## Hg3Zn5S5Se3 (P3m1), -2.4% biaxial strain in the (0001) plane
GGA-PBEsol results
frequency of the lowest Γ-point optical mode (negative values denote imaginary frequencies): 10.27 cm-1